* zinc-blende gallium arsenide [F-43m, no. 216], P substitutional on Ga (PGa), charge +1, spin 1/2, about C3v symmetry, nucleus: As with 4 Ga at 2.45 to 2.47 Å, 4.0 Å from the atom with the most spin, mean of 3 alike: hybrid DFT (HSE06) CQ(⁷⁵As) 13.6 MHz, EFG asymmetry parameter η 0.49, local spin population from Voronoi analysis 0.008 electrons, l = 0 projected spin population in the atom's PAW sphere 0.001 electrons, Np↑ − Np↓ in the atom's PAW sphere 0.003 electrons
* alpha-quartz silica [P3221, no. 154], F interstitial adjacent to an As substitutional on Si (F(i)–As(Si)), charge -1, spin 1/2, about C1 symmetry, nucleus: As with 4 O at 1.77 to 1.86 Å and 1 F at 1.84 Å, part of the defect and with the most spin: hybrid DFT (HSE06) (remark: this charge is never the stable one) CQ(⁷⁵As) -74.4 MHz, EFG asymmetry parameter η 0.70, local spin population from Voronoi analysis 0.429 electrons, l = 0 projected spin population in the atom's PAW sphere 0.196 electrons, Np↑ − Np↓ in the atom's PAW sphere 0.094 electrons, Nd↑ − Nd↓ in the atom's PAW sphere 0.019 electrons